Computed values

Q: What does GGA-PBEsol give for AgNiIn (100) [I4mm, No. 107] (d_slab = 9.4 Å)?
A: The WF is 4.37 eV.

Q: What does HSE06@PBE give for the (10-10) surface of wurtzite MgTe [P63mc] (15.8 Å film)?
A: The ionisation energy is 6.34 eV.

Task: estimate the r²SCAN result for a neutral fluorine vacancy (V_F) (site 4 of 4) in Mg3CdF8 [P2/m, No. 10] (24-atom supercell).
Answer: average outward movement of the atoms coordinating the defect site 0.210 angstrom and maximum displacement of a host atom from its unrelaxed position 0.677 angstrom

Q: What does GGA-PBEsol give for Cd2Mg5Hg3S8TeSe [Pm, No. 6]?
A: The directionally averaged hole effective mass (harmonic mean) is 0.298 mₑ and the formation energy referenced to the Pm phases of Cd2Hg8S8TeSe and Cd2Mg8S8TeSe is 8.603 meV per atom.

Task: estimate the LDA result for MoP [P63/mmc, No. 194] (remark: doubtful: it includes the strain energy of another functional's geometry).
Answer: E_form -0.73 eV per atom

Task: estimate the GGA-PBEsol result for Ge substituting for As in LiFeAs [P4/nmm] (1 in 8) (remark: doubtful: the cells may be in different spin or electronic states, so their differences needn't come from the stated change).
Answer: total spin magnetic moment of the cell 3.408 Bohr magnetons

Q: What does r²SCAN give for CoNiGeSi (010) [Pmc21, No. 26] (d_slab = 17.4 Å)?
A: The WF is 4.36 eV.

Q: What does LDA give for Ge3C [P63mc, No. 186]?
A: The electronic density of states near the Fermi level (within about 0.4 eV) is 0.162 states/eV per atom.

Task: estimate the PBE+D3 result for BiSbSTe2 [Cm, No. 8].
Answer: E_form -0.25 eV per atom

Q: What does GGA-PBEsol give for a neutral oxygen vacancy (V_O) (site 3 of 4) in HfZrO4 [Pmmn, No. 59] (48-atom supercell)?
A: The maximum displacement of a host atom from its unrelaxed position is 0.157 angstrom.

Q: What does r²SCAN give for a neutral Si vacancy in TiSi [Cmmm] (32-atom cell)?
A: The average outward movement of the atoms coordinating the defect site is -0.009 angstrom and the maximum displacement of a host atom from its unrelaxed position is 0.054 angstrom.

Q: What does PET-OMat-S (machine-learned potential) give for boron substituting for tin (B_Sn) in MgSnSb2 [R3m, No. 160] (sublattice concentration 1/7)?
A: The substitutional energy is 2.02 eV.

Task: estimate the r2SCAN+rVV10 result for an atomically thin sheet of H2NiO2 [P-3m1, No. 164] (3 ML).
Answer: directionally averaged hole effective mass (harmonic mean) 1.108 mₑ and largest single-site spin moment (m_max) 1.686 Bohr magnetons

Q: What does PET-OMat-S (machine-learned potential) give for In4PAs3 [Pmm2, No. 25]?
A: The max. Γ phonon freq. (computed cell) is 287.3 cm^-1.

Task: estimate the GGA-PBEsol result for a thin film exposing the (010) face of Ba2AlSb (~10 Å thick, indexed on the ordered crystal's axes, outermost Sb replaced by As).
Answer: theoretical bandgap energy 0.00 eV

Task: estimate the r²SCAN result for tetragonal BaO2 (001) [I4/mmm, No. 139] (d_slab = 13.5 Å).
Answer: mean nearest-neighbour (NN) spacing 1.886 angstrom, film thickness (nucleus to nucleus) 11.79 angstrom and minimum distance between any two atoms 1.492 angstrom

Q: What does GGA-PBEsol give for orthorhombic NiGe (010) [Pnma, No. 62] (d_slab = 6.9 Å)?
A: The electronic density of states near the Fermi level (within about 0.4 eV) is 0.524 states/eV per atom.

Q: What does r2SCAN+D3(BJ) give for an atomically thin sheet of In4Ga2TeSe5 [Cm, No. 8] (1 layer thick)?
A: The mean nearest-neighbour (NN) spacing is 2.582 angstrom, the thickness between the outermost atoms is 5.437 angstrom, the length of lattice vector a is 3.977 angstrom and the b lattice parameter is 20.63 angstrom.

Task: estimate the rev-vdW-DF2 result for MgHfRe2Fe2 [Pm, No. 6].
Answer: magnetization M 0.22 μB/atom

Task: estimate the rev-vdW-DF2 result for PdNb2S3Se3 [Cm, No. 8].
Answer: V/N 20.5 Å3/atom

Q: What does LAK give for MnFe2Al [Immm] (under +0.75% of biaxial strain in the (100) plane ({110} on the underlying cubic axes)) (remark: doubtful: the moment doesn't fit the electron count, so bands are partly filled on this k-mesh)?
A: The largest single-site spin moment (m_max) is 3.575 Bohr magnetons.

Task: estimate the GGA-PBEsol result for neutral antisite tin on the copper sublattice (Sn_Cu) in NiAs-type SnCu [P63/mmc, No. 194] (copper-rich, 32 atoms/cell).
Answer: defect formation enthalpy ΔHf 1.34 eV

Q: What does GGA-PBE give for the (100) surface of TaNbO5 [Pmn21] (7.7 Å film)?
A: The surface energy per unit area is 0.59 J/m^2.

Q: What does r²SCAN give for an atomically thin sheet of WSeTe [P63mc, No. 186] (3 ML) (remark: doubtful)?
A: The ionisation energy is 3.40 eV.

Task: estimate the GGA-PBEsol result for a thin film exposing the (0001) face of Ag (thickness ~7 Å, Au replacing the outermost Ag atoms).
Answer: WF 5.01 eV

Q: What does GGA-PBEsol give for AlNbO4 (100) [Cmmm, No. 65] (d_slab = 9.5 Å)?
A: The WF is 6.58 eV.

Q: What does SevenNet-0 (machine-learned potential) give for a neutral boron vacancy (V_B) (site 2 of 2) in InGaB2N4 [I-4, No. 82] (32-atom simulation cell, with respect to the elemental phases)?
A: The defect formation enthalpy ΔHf is 6.77 eV.

Q: What does PBE0@PBE give for the (100) surface of Ge5Si [I-4m2] (8.1 Å film, hydrogen-capped)?
A: The theoretical direct gap Eg,dir is 2.382 eV.

Q: What does r²SCAN give for BiInAsSb [R3m, No. 160]?
A: The electronic density of states near the Fermi level (within about 0.2 eV) is 0.569 states/eV per atom.

Task: estimate the LAK result for RbYS2 (11-20) [R-3m, No. 166] (d_slab = 8.2 Å).
Answer: CBM depth below vacuum 1.84 eV

Task: estimate the LDA result for ε-TaN [P-62m, No. 189].
Answer: length of lattice vector a 5.148 angstrom, lattice parameter c 2.876 angstrom, mass per unit volume 14.71 g/cm3, mean nearest-neighbour (NN) spacing 2.063 angstrom and minimum distance between any two atoms 2.025 angstrom
In experiments on it, a = 5.191, c = 2.906 Å (ε, hexagonal) and the density is 13800 kg/m³ (ε, hexagonal).

Q: What does r²SCAN give for a neutral cesium vacancy (V_Cs) in paraelectric CsH2PO4 (32-atom supercell)?
A: The total spin magnetic moment of the cell is 1 Bohr magnetons.